Crystal; Space group; Case; Functional; Remark; Result; measured
La3BiSe3; Pm-3m, cubic; -; r²SCAN+rVV10; -; "calculated density 5.90 g/cm³; E_hull (compound itself excluded from the hull) 278 meV atom⁻¹; crystal binding energy relative to isolated atoms 5.10 eV atom⁻¹"; -
GdAlNb2O6; C2/m, monoclinic; (010) facet; DFT-r2SCAN; -; IP 3.6 eV; -
CdSbP; P41; (103) surface; DFT-r2SCAN; may be polar; surface energy per unit area 0.4 J/m2; -
Cd4Te3S; Pmm2, orthorhombic; -; strained cells' stresses (r²SCAN+rVV10); -; P-wave modulus (AMSET input) 65 GPa; -
CaYAlSi2; Pnma, orthorhombic; -; DFT-r2SCAN; -; "shear elastic modulus 60 GPa; Young modulus 144 GPa"; -
CuS; F-43m, cubic; -; DFT-r2SCAN; -; "shear elastic modulus 18 GPa; Young modulus 51 GPa"; -
HgSe2; Pa-3; -; r²SCAN+rVV10; -; net magnetic moment μ 0.0 μB per atom; -
Sr3Ti3O8; Pmma; -; DFT-r2SCAN; -; "calculated density 4.91 g/cm³; E_hull (compound itself excluded from the hull) 34 meV atom⁻¹; crystal binding energy relative to isolated atoms 6.29 eV atom⁻¹; density of states at the Fermi level 0.19 per eV per atom"; -
HfCr6Ge5As; Pm, monoclinic; -; DFT-r2SCAN; -; "calculated density 7.90 g/cm³; E_hull (compound itself excluded from the hull) 70 meV atom⁻¹; crystal binding energy relative to isolated atoms 3.93 eV atom⁻¹; density of states at the Fermi level 0.55 per eV per atom"; -
Sc2Te3; Fddd; temperature: 300; derived from AMSET without the carriers' screening of phonons (r²SCAN's bands fitted to HSE06's, with spin-orbit coupling), and from the phonons' Boltzmann equation (r²SCAN); -; p-type zT_max at 600 K with κ_lat extrapolated from 300 K 0.3; -
Cu7Ag; Pmmm; -; DFT-r2SCAN; -; V/N 12 Å3/atom; -
RaGeAs2; C2/c; -; HSE06+D3; -; "calculated minimum direct band gap 1.28 eV; calculated band-gap energy (incl. SOC) 1.16 eV; calculated density 6.63 g/cm³; E_hull (compound itself excluded from the hull) 15 meV atom⁻¹"; -
NaCa3Nb4N8; R-3m, rhombohedral; -; DFT-r2SCAN; -; heat of formation -1.3 eV atom⁻¹; -
spinel MgGa2O4; -; temperature: 300; DFT-r2SCAN; -; c-axis phonon thermal conductivity κph at room temperature (Boltzmann transport equation, r²SCAN meta-GGA) 22.47 W/mK; thermal conductivity = 16.26 W/(m K) (spinel, single crystal, 298 K)
CuBe4CoO6; P-3m1, trigonal; -; r²SCAN+U; -; "shear elastic modulus 119 GPa; Young modulus 301 GPa"; -
Zr2Se3; R-3c, rhombohedral; start: r²SCAN; G0W0 from r²SCAN; -; "G0W0 electron lifetime at 2 eV 2.2 fs; λ_IMFP of electrons at an energy of 2 eV (G0W0) 0.4 nm; inelastic lifetime τ of 2 eV holes in the G0W0 approximation 11.4 fs; G0W0 hole inelastic mean free path at 2 eV 2.4 nm; λ_IMFP of electrons at an energy of 5 eV (G0W0) 0.7 nm"; -